{"formula": "Ti2NbAl", "sg": "Cmcm", "xc": "DFT (r2SCAN)", "r2SCAN Fermi-surface spread of the superconducting gap Δk, including any spin-orbit correction [%]": 67, "clean-limit London penetration depth (r2SCAN, with any spin-orbit correction) [nm]": 85, "r2SCAN superconducting coherence length in the clean limit, including any spin-orbit correction [nm]": 246, "λ × mean-squared phonon energy from r2SCAN (SOC correction included, if any) [meV²]": 247, "ω_log (r2SCAN, with any SOC correction) [meV]": 20.1}